Calculated properties

With LDA on r²SCAN+rVV10 geometries, we obtain for a freestanding (001)-oriented ZrO2 thin film 8 cation layers thick, cut from the ferroelectric orthorhombic Pca2_1 phase (polar axis c, with 1 × (OH⁻ added on the positive face and H⁺ added on the negative face) per 27 Å² cell) (remark: not checked against measurements; rough, as the bare film leaves this phase) a ΔE per surface charge pair added by H2O uptake, vs. the bare slab (negative if favorable) of -1.935 eV.
Calculations on a freestanding (100)-oriented Hf0.5Zr0.5O2 thin film 2 cation layers thick, cut from the ferroelectric orthorhombic Pca2_1 phase (polar axis c, Hf and Zr in alternate planes, with 2 H2O taken up on each face per 26 Å² cell) with r²SCAN+rVV10 (remark: this method missed its lab check; rough, as the bare film leaves this phase) yield an energy of adsorption on the initially bare film, per H2O (negative when energetically favoured) of -1.367 eV.